When zinc-blende indium nitride is calculated with PBE, the unit-cell parameter a is 5.052 Å, the mass density is 6.637 g/cc and the average nearest-neighbor distance is 2.188 Å. Measurements on it find a = 4.98 Å (cubic, 300 K) and a density of 6.97 g/cm³ (cubic, X-ray).
We ran PBE+U on Ag1 Fe1 O4 Ta1 (P4_322, no. 95) and found that its unit-cell parameter a is 6.584 Å and its length of lattice vector c is 8.499 Å.
We ran r2SCAN on Si5CGe4 (R3m) (-2% uniaxial strain along [0001]) and found that its unit-cell parameter a is 3.789 Å, its length of lattice vector c is 45.44 Å, its mass density is 3.906 g/cc, its average nearest-neighbor distance is 2.239 Å, its shortest bond length from C to its first coordination sphere is 1.886 Å and its distance from carbon to the furthest atom in its first coordination sphere is 1.886 Å.
We ran rev-vdW-DF2 on ordered PtSe1.5Te0.5 (P3m1, no. 156) (-0.8% (0001) biaxial strain) and found that its unit-cell parameter a is 3.635 Å, its length of lattice vector c is 11.44 Å, its mass density is 9.575 g/cc, its average nearest-neighbor distance is 2.606 Å, its shortest bond length from Te to its first coordination sphere is 2.699 Å and its distance from tellurium to the furthest atom in its first coordination sphere is 2.699 Å.
When ordered CsSn0.5Ge0.5Br1.5Cl1.5 (Pmmm, no. 47) (-3% (001) biaxial strain) is calculated with PBEsol, the unit-cell parameter a is 5.313 Å, the lattice constant b is 5.465 Å, the length of lattice vector c is 10.81 Å, the mass density is 4.249 g/cc, the average nearest-neighbor distance is 2.881 Å and the shortest bond length from Cl to its first coordination sphere is 2.618 Å.
When Ga1 Sb1 Se1 Te2 (R3m, no. 160) is calculated with PBE+D3(BJ), the unit-cell parameter a is 4.051 Å, the length of lattice vector c is 28.50 Å, the mass density is 6.465 g/cc and the average nearest-neighbor distance is 2.845 Å.
When In1 O7 Si2 Y1 (C2, no. 5) is calculated with PBE, the unit-cell parameter a is 6.820 Å, the lattice constant b is 8.885 Å, the length of lattice vector c is 4.763 Å, the mass density is 4.373 g/cc, the average nearest-neighbor distance is 1.747 Å and the conventional unit-cell parameter β is 101.8 degrees.
When ordered Hf0.5Ti0.5Si2 (Amm2, no. 38) (uniaxially strained by -1.5% along [001]) is calculated with PBE, the unit-cell parameter a is 3.630 Å, the lattice constant b is 3.632 Å, the length of lattice vector c is 13.95 Å, the mass density is 6.116 g/cc, the average nearest-neighbor distance is 2.545 Å and the shortest bond length from Hf to its first coordination sphere is 2.682 Å.
When Zn8S7Se (Pm) (+1.5% uniaxial strain along [010]) is calculated with PBE, the unit-cell parameter a is 6.667 Å, the lattice constant b is 3.930 Å, the length of lattice vector c is 12.67 Å, the mass density is 4.135 g/cc, the average nearest-neighbor distance is 2.367 Å and the shortest bond length from S to its first coordination sphere is 2.341 Å.
We ran LDA on Bi2 S3 Sb1 (P-3m1, no. 164) (P = 1.5 GPa) and found that its unit-cell parameter a is 4.374 Å, its length of lattice vector c is 8.147 Å, its mass density is 7.824 g/cc, its average nearest-neighbor distance is 2.858 Å, its shortest bond length from Sb to its first coordination sphere is 2.841 Å and its distance from antimony to the furthest atom in its first coordination sphere is 2.841 Å.
When In2AlAsSb2 (P3m1) (at 6 GPa) is calculated with PBEsol, the unit-cell parameter a is 4.291 Å, the length of lattice vector c is 10.47 Å, the mass density is 5.723 g/cc, the average nearest-neighbor distance is 2.562 Å, the shortest bond length from As to its first coordination sphere is 2.394 Å and the distance from arsenic to the furthest atom in its first coordination sphere is 2.593 Å.
We ran r2SCAN on N3 Nb1 Ta5 (Cm, no. 8) (+2% (001) biaxial strain) and found that its unit-cell parameter a is 5.396 Å, its lattice constant b is 9.374 Å, its length of lattice vector c is 4.865 Å, its mass density is 14.03 g/cc, its average nearest-neighbor distance is 2.165 Å and its shortest bond length from Ta to its first coordination sphere is 2.155 Å.
We ran PBEsol on beryllium oxide (BeO) (P4_2/mnm, no. 136) (+1% (001) biaxial strain) and found that its unit-cell parameter a is 4.660 Å, its length of lattice vector c is 2.677 Å, its mass density is 2.857 g/cc, its average nearest-neighbor distance is 1.622 Å, its shortest bond length from O to its first coordination sphere is 1.622 Å and its distance from oxygen to the furthest atom in its first coordination sphere is 1.683 Å. When unstrained BeO (β, P42/mnm) is measured, a = 4.75, c = 2.74 Å. When unstrained BeO (β, tetragonal, P42/mnm) is measured, the density is 2.69 g/cm³ (theoretical density, high-temperature phase).
We ran PBEsol on HfZrSO (P3m1) and found that its unit-cell parameter a is 3.178 Å, its length of lattice vector c is 6.541 Å, its mass density is 9.223 g/cc and its average nearest-neighbor distance is 2.412 Å.
When Cl2 Cu2 P2 Si1 (Fmm2, no. 42) is calculated with PBE+D3(BJ), the unit-cell parameter a is 5.583 Å, the lattice constant b is 8.543 Å, the length of lattice vector c is 12.29 Å, the mass density is 3.263 g/cc and the average nearest-neighbor distance is 2.150 Å.
We ran r2SCAN on Ba2 Cu2 La1 O7 Tl1 (Pmm2, no. 25) (uniaxially strained by +0.5% along [001]) and found that its unit-cell parameter a is 3.897 Å, its lattice constant b is 12.63 Å, its length of lattice vector c is 3.953 Å, its mass density is 7.314 g/cc, its average nearest-neighbor distance is 2.172 Å and its shortest bond length from Ba to its first coordination sphere is 2.618 Å.